DFT results

With PBE, we obtain for Bi replacing Ge (site 3 of 3) in ordered Ge1.5Si1.5N4 [Pm, monoclinic] (1 in 6) (remark: doubtful) an energy of substitution of 5.24 eV.
With PW91, we obtain for La substituting for Sr in Ba3SrS4 [Pm-3m] (1 in 4) (remark: doubtful: it includes the strain energy of another functional's geometry) an energy of substitution of 0.38 eV.
With PW91, we obtain for Cl replacing Se in ordered MgSe0.25Te0.75 [P-4m2, tetragonal] (1 in 4) (remark: doubtful: it includes the strain energy of another functional's geometry) an energy of substitution of 1.09 eV.
With PBE, we obtain for Li replacing Pd (site 1 of 3) in NiPd5 [P-3m1, trigonal] (1 in 20) an energy of substitution of -1.18 eV.
With PBEsol, we obtain for Zr replacing Ca in Pt5Ca [P6/mmm, hexagonal] (1 in 6) (remark: doubtful) an energy of substitution of 0.27 eV.
With r²SCAN, we obtain for As replacing Si (site 1 of 6) in AuLaBaSi3 [Amm2, orthorhombic] (1 in 12) an energy of substitution of -0.86 eV.
Calculations on W replacing Ta in ordered Ta0.5Nb0.5P [Imm2, orthorhombic] (1 in 9) with MACE-MPA-0 (machine-learned potential) yield an energy of substitution of 0.94 eV.
With PET-OMat-S (machine-learned potential), we obtain for Zr replacing Y in M'-yttrium tantalate (1 in 4) an energy of substitution of 1.85 eV.